First-principles data

Crystal, Symmetry, Case, Theory, Remark, Surface energy [J/m^2], lab value
(10-10)-oriented ZrNiAl surface, No. 189, 5.9 Å film, PET-OMat-S (machine-learned potential), -, 2.0, -
(001)-oriented rock salt AgCl surface, No. 225, 21.8 Å film, WC, doubtful: it includes the strain energy of another functional's geometry, 0.2, -
(11-20)-oriented ZnHgTe2 surface, No. 160, 11.3 Å film, PET-OMAD-S+D3(BJ) (machine-learned potential), -, 0.4, -
(100)-oriented MnP-type WP surface, No. 62, 11.5 Å film, SevenNet-0 (machine-learned potential), -, 1.7, -
zuktamrurite (FeP2), -, "(010) surface, 14.0 Å film", PET-OMat-S (machine-learned potential), -, 1.7, -
(110)-oriented Mo6C5 surface, No. 12, 13.2 Å film, SevenNet-l3i5 (machine-learned potential), -, 2.1, -
(010)-oriented Na5LiC6 surface, No. 44, 12.1 Å film, WC, doubtful: it includes the strain energy of another functional's geometry, 0.4, -
Ga3Ge2, R-3m, "(10-11) surface, 10.5 Å film", DFT (PBE), -, 0.3, -
(001)-oriented PdAg2 surface, No. 71, 4.3 Å film, revPBE, doubtful: it includes the strain energy of another functional's geometry, 0.8, -
(110)-oriented fcc Cu surface, -, 6.3 Å film, DFT (PBE), doubtful: it includes the strain energy of another functional's geometry, 1.5, Cu (Fm-3m): mean surface energy 1.65 J/m² (solid-vapor)
(110)-oriented Sc2InN3 surface, No. 139, 6.9 Å film, PET-OMat-S (machine-learned potential), -, 0.9, -
(10-11)-oriented Au2In3Sn surface, No. 166, 8.0 Å film, SevenNet-l3i5 (machine-learned potential), -, 0.4, -
Hf4ZrC5, C2/m, "(100) surface, 4.7 Å film", r2SCAN meta-GGA, doubtful: it includes the strain energy of another functional's geometry, 4.4, -
(100)-oriented ZrGa3 surface, No. 139, 7.8 Å film, DFT-LDA, -, 1.8, -
(0001)-oriented Mg3Au surface, No. 194, 12.8 Å film, AM05, doubtful: it includes the strain energy of another functional's geometry, 0.9, -
(110)-oriented L10 NiCu surface, -, 10.5 Å film, EAM (force field), -, 2.7, -